Simulation summary

[r²SCAN+rVV10] NH2-functionalized (101) face of α-cristobalite SiO2 (4.9 groups/nm²), band of the rock of CH3 bonded to C (mixed with the C-C stretch of CH3 bonded to C; the 3rd highest in wavenumber of 4 such; 2 modes per cell) at the reacting site after the step N-H* + Hf(NEtMe)4 → N-Hf(NEtMe)3* + HNEtMe, computational cell 1.6 nm² in area (remark: such values missed their lab check in r2SCAN+rVV10; one of several forms of this termination; the product may have lower forms): minimum harmonic wavenumber among the band's modes = 879 cm^-1, highest harmonic frequency in the band = 886 cm^-1
[r²SCAN+rVV10] CH3/Si(111) at 1 ML coverage (one CH3 atop each surface Si), band of the antisymmetric deformation of CH3 bonded to Si (18 modes per cell), computational cell 1.2 nm² in area: minimum harmonic wavenumber among the band's modes = 1433 cm^-1, highest harmonic frequency in the band = 1462 cm^-1